Formula	Space group	System	Method	Result
AlB2-type ZrB2	P6/mmm	Nb substituting for Zr, 1 in 8	rev-vdW-DF2	density of states within about 0.4 eV of the Fermi level 0.150 states/eV per atom
Nb4Co3RuAl2	C2, #5	-	DFT-PBEsol	density of states within about 0.4 eV of the Fermi level 0.949 states/eV per atom; highest zone-centre vibration of the computed cell 422.4 cm⁻¹
BaAuP	P63/mmc	Sn substituting for P, 12.5% Sn	r2SCAN+SOC	density of states within about 0.4 eV of the Fermi level 0.191 states/eV per atom
HfSeTe	Cm, #8	neutral vacancy on the selenium sublattice (V_Se) (site 3 of 3), 27-atom cell	HSE06+D3(BJ)	density of states within about 0.4 eV of the Fermi level 0.342 states/eV per atom